Sr2Cu2ZnO2S2 (I4/mmm, No. 139), mobile holes (h⁺); r2SCAN + SOC; peak relaxation-time-normalized power factor at 300 K 7.0 ×10¹⁰ W/(m K² s); peak relaxation-time-normalized power factor at 600 K 20 ×10¹⁰ W/(m K² s); peak relaxation-time-normalized power factor at 900 K 36 ×10¹⁰ W/(m K² s)